At the r²SCAN (our DFT code, on a learned potential's structure, mesh ang: 32) level, the Ru(10-13) GB with C_i at site 1 shows a segregation energy per defect of -1.11 eV. According to r2SCAN meta-GGA, a Σ = 7 (123) boundary in W with B inserted into interstice 1 has a segregation energy per defect of -3.48 eV, a γGB of -0.43 J/m² and an excess volume of 0.503 Å. According to r²SCAN (VASP, on a learned potential's structure, cutoff ev: 450, mesh ang: 32), a Σ27(115) Cu GB with S_Cu at the small-volume site has a segregation energy per defect of -0.5 eV. At the r²SCAN (our DFT code, on a learned potential's structure, coarse mesh) level, a (10-12) ruthenium grain boundary with the atom at the spacious site removed shows a segregation energy per defect of -0.42 eV. According to r²SCAN (VASP, on a learned potential's structure, cutoff ev: 450, mesh ang: 24), a Σ17(410) grain boundary in Ir, second form, with S in hole 1 and N for its roomy atom, in a 2-fold cell has a segregation energy per defect of -1.30 eV. According to PET-MAD (a learned potential), the Rh Σ13(134) GB + S_i (site 3) has a segregation energy per defect of -2.35 eV and an excess volume of 0.590 Å. According to r²SCAN (our DFT code, on a learned potential's structure, mesh ang: 32), W Σ3(112) with O_i at GB site 1 has a segregation energy per defect of -1.57 eV. According to r²SCAN (VASP, on a learned potential's structure, cutoff ev: 450, mesh ang: 32, semicore: True), a Σ3(112) GB in W with Si segregated to the large-volume substitutional site has a segregation energy per defect of -0.2 eV.